With LAK on r2SCAN geometries, we obtain for an O atom (bonded to 4 In; 3.70 Å from the defect) at an O vacancy (charge +2; the missing O was bonded to 3 In; nearest metals In at 2.3 Å, In at 2.5 Å, In at 2.8 Å, In at 3.0 Å and In at 3.1 Å) in non-crystalline In–Ga–Zn oxide with [In]:[Ga]:[Zn] = 4:1:1 (remark: such values missed their lab check; a learned potential made the glass) a nuclear quadrupole coupling constant C_Q of ¹⁷O of -2.09 MHz.

Calculations on an O atom (bonded to 2 In and 1 Ga; 3.20 Å from the defect) at an O vacancy (charge +2; the missing O was bonded to 4 In; nearest metals In at 2.4 Å, In at 2.4 Å, In at 2.6 Å, In at 2.7 Å and Ga at 3.3 Å) in non-crystalline In–Ga–Zn oxide with [In]:[Ga]:[Zn] = 3:2:1 with HSE06 on r2SCAN geometries (remark: such values missed their lab check; a learned potential made the glass; includes a lasting rearrangement of the glass) yield a nuclear quadrupole coupling constant C_Q of ¹⁷O of 6.10 MHz.

With LAK on r2SCAN geometries, we obtain for an O atom (neighbours Ga at 1.89 Å (which has 4 O), Ga at 1.94 Å (5 O), Ga at 1.95 Å (4 O); 3.29 Å from the defect) at an O vacancy (charge +2; the missing O was bonded to 1 In and 2 Ga; nearest metals Ga at 2.1 Å, Ga at 2.3 Å, In at 3.2 Å, In at 3.4 Å and Ga at 3.5 Å) in amorphous In-Ga-Zn oxide (In:Ga:Zn = 1:2:1) (remark: such values missed their lab check; a learned potential made the glass; the structure isn't a minimum in HSE06; includes a lasting rearrangement of the glass) a nuclear quadrupole coupling constant C_Q of ¹⁷O of 5.47 MHz and an asymmetry ηQ of the quadrupole coupling tensor of 0.51.

With HSE06 on r2SCAN geometries, we obtain for an O atom (bonded to 2 In and 2 Zn; 4.00 Å from the defect) at interstitial H (charge +1; as a hydroxyl; nearest metals In at 2.5 Å, In at 2.7 Å, In at 2.8 Å, Zn at 2.9 Å and Zn at 3.1 Å) in non-crystalline In–Ga–Zn oxide with [In]:[Ga]:[Zn] = 2:1:3 (remark: such values missed their lab check; a learned potential made the glass) a nuclear quadrupole coupling constant C_Q of ¹⁷O of 3.73 MHz.

Calculations on an O atom (bonded to 2 Ga and 2 Zn; 2.97 Å from the defect) at interstitial H (charge -1; as a hydroxyl; nearest metals Zn at 2.4 Å, Zn at 2.5 Å, Ga at 2.6 Å, Ga at 2.7 Å and Zn at 2.7 Å) in gallium zinc oxide (amorphous, 1 Ga per 1 Zn) with HSE06 on r2SCAN geometries (remark: such values missed their lab check; a learned potential made the glass; metals trap two of the electrons; includes a lasting rearrangement of the glass) yield a nuclear quadrupole coupling constant C_Q of ¹⁷O of 2.73 MHz.

Calculations on an O atom (bonded to 1 Ga and 3 Zn; 3.17 Å from the defect) at an O vacancy holding two H (charge +2; as one H on metal and a hydroxyl; the missing O was bonded to 4 Zn; nearest metals Zn at 1.8 Å, Zn at 2.1 Å, Zn at 2.7 Å, Zn at 2.9 Å and Ga at 3.5 Å) in non-crystalline In–Ga–Zn oxide with [In]:[Ga]:[Zn] = 1:3:6 with HSE06 on r2SCAN geometries (remark: such values missed their lab check; a learned potential made the glass) yield a nuclear quadrupole coupling constant C_Q of ¹⁷O of -0.74 MHz.

With HSE06 on r2SCAN geometries, we obtain for an O atom (bonded to 2 In and 1 Ga at 1.88 to 2.25 Å) in non-crystalline In–Ga–Zn oxide with [In]:[Ga]:[Zn] = 2:1:1 (defect-free, melt-quenched sample 8) (remark: such values missed their lab check; a learned potential made the glass) a nuclear quadrupole coupling constant C_Q of ¹⁷O of 3.53 MHz.

With r2SCAN, we obtain for an O atom (bonded to 2 In and 1 Zn; 3.95 Å from the defect) at an O vacancy (charge 0; the missing O was bonded to 4 In; nearest metals In at 1.8 Å, In at 2.0 Å, In at 2.4 Å, In at 2.7 Å and In at 3.9 Å) in non-crystalline In–Ga–Zn oxide with [In]:[Ga]:[Zn] = 10:1:1 (remark: such values missed their lab check; a learned potential made the glass) a nuclear quadrupole coupling constant C_Q of ¹⁷O of 2.90 MHz and an asymmetry ηQ of the quadrupole coupling tensor of 0.33.

With LAK on r2SCAN geometries, we obtain for an O atom (of a hydroxyl; neighbours Zn at 2.05 Å (which has 4 O), Zn at 2.13 Å (4 O), Zn at 2.47 Å (5 O); H at 0.965 Å; 0.97 Å from the defect) at interstitial H (charge -1; as a hydroxyl; nearest metals Zn at 2.4 Å, Zn at 2.6 Å, Zn at 2.7 Å, Zn at 2.7 Å and Zn at 2.7 Å) in gallium zinc oxide (amorphous, 1 Ga per 5 Zn) (remark: such values missed their lab check; a learned potential made the glass; metals trap two of the electrons, and in HSE06 such forms are almost never as stable as charge +1; includes a lasting rearrangement of the glass) a nuclear quadrupole coupling constant C_Q of ¹⁷O of -7.33 MHz and an asymmetry ηQ of the quadrupole coupling tensor of 0.42.

With LAK on r2SCAN geometries, we obtain for an O atom (bonded to 4 In; 3.17 Å from the defect) at interstitial H (charge -1; as a hydroxyl; nearest metals In at 2.3 Å, In at 2.4 Å, In at 2.7 Å, In at 2.9 Å and In at 2.9 Å) in indium gallium oxide (amorphous, 3 In per 1 Ga) (remark: such values missed their lab check; a learned potential made the glass; metals trap two of the electrons, and in HSE06 such forms are almost never as stable as charge +1) a nuclear quadrupole coupling constant C_Q of ¹⁷O of 1.71 MHz.

With LAK on r2SCAN geometries, we obtain for an O atom (bonded to 4 In; 2.94 Å from the defect) at an O vacancy holding one H (charge +1; as H on metal; the missing O was bonded to 4 In; nearest metals In at 2.0 Å, In at 2.3 Å, In at 2.5 Å, In at 2.9 Å and Zn at 3.4 Å) in amorphous In-Zn oxide (In:Zn = 5:1) (remark: such values missed their lab check; a learned potential made the glass) a nuclear quadrupole coupling constant C_Q of ¹⁷O of 2.17 MHz.

With r2SCAN, we obtain for an O atom (bonded to 4 Ga; 3.62 Å from the defect) at interstitial H (charge +1; as a hydroxyl; nearest metals Ga at 2.3 Å, Ga at 2.5 Å, Ga at 2.6 Å, Ga at 2.7 Å and Ga at 2.9 Å) in indium gallium oxide (amorphous, 1 In per 5 Ga) (remark: such values missed their lab check; a learned potential made the glass) a nuclear quadrupole coupling constant C_Q of ¹⁷O of -2.62 MHz and an asymmetry ηQ of the quadrupole coupling tensor of 0.38.

Calculations on an O atom (bonded to 3 Ga at 1.87 to 1.89 Å) in non-crystalline In–Ga–Zn oxide with [In]:[Ga]:[Zn] = 1:4:1 (defect-free, melt-quenched sample 8) with r2SCAN (remark: such values missed their lab check; a learned potential made the glass) yield a nuclear quadrupole coupling constant C_Q of ¹⁷O of 5.99 MHz and an asymmetry ηQ of the quadrupole coupling tensor of 0.09.

Calculations on an O atom (of a hydroxyl; neighbours Ga at 1.87 Å (which has 4 O), Ga at 2.22 Å (5 O); H at 0.969 Å; 0.97 Å from the defect) at interstitial H (charge +1; as a hydroxyl; nearest metals Ga at 2.4 Å, Ga at 2.7 Å, Ga at 3.1 Å, Ga at 3.3 Å and Ga at 3.3 Å) in amorphous Ga₂O₃ with HSE06 on r2SCAN geometries (remark: such values missed their lab check; a learned potential made the glass; the sign means little, as η is near 1) yield a nuclear quadrupole coupling constant C_Q of ¹⁷O of 6.79 MHz and an asymmetry ηQ of the quadrupole coupling tensor of 0.99.

Calculations on an O atom (bonded to 4 In at 2.15 to 2.30 Å) in indium zinc oxide (amorphous, 1 In per 2 Zn) (defect-free, melt-quenched sample 4) with HSE06 on r2SCAN geometries (remark: such values missed their lab check; a learned potential made the glass; the sign means little, as η is near 1) yield a nuclear quadrupole coupling constant C_Q of ¹⁷O of -2.00 MHz.

With HSE06 on r2SCAN geometries, we obtain for an O atom (bonded to 1 In and 3 Zn; 3.59 Å from the defect) at an O vacancy (charge +2; the missing O was bonded to 2 In and 1 Zn; nearest metals In at 2.4 Å, In at 2.4 Å, Zn at 2.7 Å, Zn at 3.0 Å and Zn at 3.4 Å) in indium zinc oxide (amorphous, 1 In per 3 Zn) (remark: such values missed their lab check; a learned potential made the glass) a nuclear quadrupole coupling constant C_Q of ¹⁷O of -2.92 MHz.